1. monoclinic As2Se3 (diarsenic triselenide) (space group C2/m), interstitial F atom: r2SCAN+rVV10 distance from the F atom to its nearest neighbour, As (charge +1) 1.80 Å, distance from the F atom to its nearest neighbour, As (charge -1) 1.91 Å